Computed values

- ScRu6P4 (P-6m2), neutral Ru vacancy (4-fold site), 33-atom cell, from the pure elements: PBEsol formation energy 1.48 eV
- MgRuIrGe (F-43m), neutral Ir-on-Ru antisite, 32-atom cell, from the pure elements: r2SCAN formation energy -0.47 eV
- InGa<sub>5</sub>PAs<sub>5</sub> (Pm), neutral Ga-site vacancy (VGa) (site 3 of 5), 24-site supercell, all Δμ = 0 relative to the elemental phases: r²SCAN+D4 (remark: doubtful) formation energy 3.80 eV
- SnHf<sub>2</sub>MoS<sub>8</sub> (C2/m), neutral Sn-on-Hf antisite (SnHf), 24-site supercell, all Δμ = 0 relative to the elemental phases: PBEsol formation energy 3.57 eV
- ZrTiSiGe (Pm), neutral Si vacancy (next to 2 Ge, 3 Ti and 4 Zr), 32-atom cell, from the pure elements: PET-MAD-S 1.6 (machine-learned potential) formation energy 1.97 eV
- LaTa<sub>6</sub>Sn<sub>6</sub> (P6/mmm), neutral Sn-site vacancy (VSn) (site 3 of 3), 26-site supercell, all Δμ = 0 relative to the elemental phases: HSE06 (remark: doubtful: it includes the strain energy of another functional's geometry) formation energy 3.92 eV
- CoPdGe<sub>4</sub> (R-3m), neutral Pd-site vacancy (VPd), 24-site supercell, all Δμ = 0 relative to the elemental phases: MACE-MPA-0 (machine-learned potential) formation energy 1.43 eV
- Mo<sub>2</sub>IrRh (Pmm2), neutral Rh-on-Mo antisite (RhMo) (site 1 of 2), 32-site supercell, all Δμ = 0 relative to the elemental phases: r²SCAN+SOC formation energy -0.17 eV